First-principles data

With TASK, we obtain for defect complex V_O + 2 H near the heterointerface of an amorphous Al₂O₃ film on amorphous SiO₂ (2.1 Å into the amorphous Al2O3 from interface 1) (remark: one site in one model; the passivant doesn't stay bonded at the defect; an unsure charge correction; the same calculation in HSE06 missed its lab check) a transition level above valence band of amorphous Al2O3 (+4/+2) of 1.09 eV.